HSE06 on r2SCAN geometries gives an In atom (bonded to 6 O; 2.80 Å from the defect) at an O vacancy with one H 2.8 Å away (charge -1; as H on metal; the missing O was bonded to 3 In and 1 Ga; the metals nearest to the vacant site are Ga at 1.4 Å, In at 2.0 Å, In at 2.5 Å, In at 3.6 Å and Ga at 3.9 Å) in amorphous In-Ga-Zn oxide (In:Ga:Zn = 3:1:1) (remark: such values missed their lab check, which had only other elements; a learned potential made the glass; metals trap two of the electrons, and in HSE06 such forms are almost never as stable as charge +1) a C_Q(¹¹⁵In) of 164 MHz.

r2SCAN+rVV10 on r2SCAN geometries predicts that the recoil ejection of O from the surface of clean Al(110) + 8.9 O/nm² (topmost O, bonded to 2 Al atoms of the slab, initial velocity along the outward normal, 0.90 nm² supercell, T = 0 K) (remark: the same calculation in r2SCAN missed its lab check on differences between elements' cohesive energies) has a frozen-geometry removal energy E_rem of neutral O of 8.72 eV.

r2SCAN+rVV10 predicts that N-covered Rh(100) at a coverage of 10.5 N atoms/nm², starting from the clean surface (lateral cell area of 1.15 nm²) (remark: a rebuilt layer, which a real surface needn't reach; from a provisional projection; its electronic state is in doubt; r2SCAN+rVV10's magnetism here may be an artefact) has a mean ICOHP in the starting surface of the rhodium–rhodium back bonds that remain intact, surface Rh subsequently bonded to 2 added N of -1.32 eV and a mean ICOHP per intact Rh–Rh back bond in the modified surface, surface Rh carrying 2 added N of -0.80 eV.

r2SCAN+rVV10 + harmonic transition-state theory on rescaled rev-vdW-DF2 geometries and vibrations gives diffusion of subsurface B toward the Si-terminated ZrSi2(021) surface (cell axes with c < a < b, B density 1.6 nm⁻², from the best site ≤ 2.58 Å beneath the surface to the best surface site) (remark: not checked against measurements; metastable, as a structure with a displaced host atom lies lower; the saddle leads to a state with a displaced host atom) a common logarithm of the first-order rate constant (s⁻¹) at 200 °C of 7.9, a common logarithm of the first-order rate constant (s⁻¹) at 300 °C of 8.8 and a common logarithm of the first-order rate constant (s⁻¹) at 400 °C of 9.4.

r2SCAN+rVV10 gives a C atom (bonded to 2 H and 2 C; C-C 1.49 to 1.53 Å) of intact adsorbed Ru(EtCp)2 on beta-Si3N4 (0001) (clean surface) (0.67 nm⁻² coverage) (remark: the surface is metastable, as it has a lower form; partly dissociated, with a bond stretched by over 18%) a distance from C to its nearest bonded H neighbour of 1.09 Å, a d_max(C–H) of 1.10 Å and a height along the surface normal, measured from the adsorbate-free slab's topmost heavy atom of 2.9 Å.

DD-PBE0 on HSE06 geometries gives the Ta_Zr–Sc_Zr center in monoclinic zirconia (space group No. 14) (charge -1, spin 1/2, about C1 symmetry, nucleus: Zr with 7 O at 2.06 to 2.26 Å, 3.47 Å from the atom with the most spin) (remark: hardly checked against measurements for such a metal; the isotropic part lacks core polarization) a ⁹¹Zr anisotropic hyperfine coupling constant b (A∥ = a + 2b) of -0.58 MHz.

HSE06 on r2SCAN geometries predicts that a Zn atom (bonded to 4 O; 2.46 Å from the defect) at an O vacancy holding two H (charge +2; as one H on metal and a hydroxyl; the missing O was bonded to 1 Ga and 3 Zn; nearest metals Ga at 1.7 Å, Zn at 2.1 Å, Zn at 2.1 Å, Zn at 2.3 Å and Zn at 3.4 Å) in a-Ga-Zn-O (cation ratio Ga:Zn = 1:5) (remark: such values missed their lab check; a learned potential made the glass) has an electric quadrupole interaction constant C_Q(⁶⁷Zn) of -24.7 MHz.

HSE06 on r2SCAN geometries gives a Zn atom (bonded to 4 O at 1.89 to 1.99 Å) in a-Ga-Zn-O (cation ratio Ga:Zn = 1:1) (melt-quench model no. 3, without defects) (remark: such values missed their lab check; a learned potential made the glass) an electric quadrupole interaction constant C_Q(⁶⁷Zn) of -10.7 MHz.

rev-vdW-DF2//r2SCAN+rVV10 gives the reaction O-H* + Sn(NMe2)4 → O-Sn(NMe2)3* + HNMe2 (first ligand exchange) on OH/H-terminated Ge(100)-(2×1), one of each per dimer, with all OH groups on the same side of the dimer row (1.28 nm² slab cell) (remark: not checked against measurements) a binding energy before reaction (negative if bound) of -1.03 eV, an energy change on going from the separated reactants to the separated products of -1.00 eV, a reaction energy at the most stable site found, from separated reactants to separated products of -1.11 eV, a reaction energy from separated reactants to adsorbed products, before desorption of -1.33 eV and a desorption energy of the gaseous product of 0.33 eV.

r2SCAN with HSE06 band edges predicts that Pt_Zn in ordered ZnSe0.25S0.75 (space group No. 215) (alloy with an ordered atomic arrangement) (remark: a further charge may be stable) has a most positive thermodynamically stable charge state of 1 e and a minimum stable charge state of -2 e.

binary-encounter-Bethe (BEB) theory on G0W0 levels//ωB97X-D3(BJ) predicts that gaseous HfCpF (name: (cyclopentadienyl)fluorohafnium) (remark: not checked against measurements; spin-contaminated) has a total ionization cross section at an incident electron energy of 8 eV of 0.684 Å², a total ionization cross section at an incident electron energy of 10 eV of 1.67 Å², a total ionization cross section at an incident electron energy of 12 eV of 2.96 Å², a total ionization cross section at an incident electron energy of 15 eV of 4.88 Å², a total ionization cross section at an incident electron energy of 20 eV of 8.54 Å² and a total ionization cross section at an incident electron energy of 30 eV of 13.6 Å².

ωB97M-V//ωB97X-D3(BJ) predicts that gaseous Pt(OH)(dmap) (name: (1-dimethylamino-2-propoxo)(hydroxo)platinum) (remark: not checked against measurements; spin-contaminated; lacks the spin-orbit correction) has a vertical detachment energy (VDE) of the anion of 1.89 eV.

PBEsol on HSE06 geometries gives Nb on Hf's site next to interstitial N in monoclinic HfO2 (space group P21/c) (charge +1, spin 1/2, about C1 symmetry, nucleus: O with 2 Hf at 2.06 Å and 1 Nb at 2.10 Å, 2.6 Å from the atom with the most spin) (remark: this charge is never the stable one) an isotropic hyperfine interaction with the oxygen-17 nucleus of -6.36 MHz, a uniaxial hyperfine constant b of the oxygen-17 nucleus (A∥ = a + 2b) of -5.58 MHz, an electric quadrupole interaction constant eQV_zz/h of O-17 of -1.35 MHz and a spin density integrated over the atom's Voronoi cell of 0.034 electrons.

HSE06 hybrid DFT gives C on Si's site next to interstitial H in 3C-SiC (space group F-43m) (3C polytype, charge 0, spin 1/2, about C3v symmetry, nucleus: C with 4 Si at 1.88 to 1.89 Å, 5.07 Å from the atom with the most spin) an A(¹³C) principal value (smallest in magnitude) of 6.86 MHz, a principal ¹³C hyperfine coupling constant of intermediate magnitude of 6.86 MHz, a ¹³C hyperfine principal value Azz (largest in magnitude) of 7.34 MHz and a core contribution to A_iso(¹³C) of 0.09 MHz.

r2SCAN on HSE06 geometries predicts that Li on Ga's site next to P on N's site in wurtzite GaN (space group P63mc) (charge +1, spin 1/2, about C1 symmetry, nucleus: N with 1 Li at 1.88 Å and 3 Ga at 1.89 to 1.91 Å, 2.94 Å from the atom with the most spin, mean of 2 alike) (remark: this charge is never the stable one; in a test radical the isotropic part was over 25% off the all-electron value) has an isotropic part of the nitrogen-14 hyperfine tensor of 14.6 MHz and an axial part b of the ¹⁴N hyperfine interaction (A∥ = a_iso + 2b) of 4.59 MHz.

r2SCAN+rVV10//rev-vdW-DF2 gives formation of cyclo[C(O)CCHCHCH]* and H* from cyclo[CCH(O)CHCHCH]* on the Cu(111) facet (remark: the same calculation in rev-vdW-DF2 missed its lab check) an Ea from the adsorbed reactant of 0.43 eV.